| Crystal | Space group | System | Functional | Remark | Highest stable charge state q_max [e] | Lowest stable charge state [e] |
|---|---|---|---|---|---|---|
| HfO2 (hafnium oxide) | Pca2_1 | defect pair of an O vacancy defect and an Al atom occupying a Hf lattice site | hybrid DFT (HSE06) | shallow levels aren't counted | 2 | -3 |
| InGaZnO4 (indium gallium zinc oxide) | P2/m | defect pair of a Sn atom occupying an In lattice site and a Li atom occupying a Zn lattice site, alloy with ordered site occupancy | hybrid DFT (HSE06) | shallow levels aren't counted | 2 | 0 |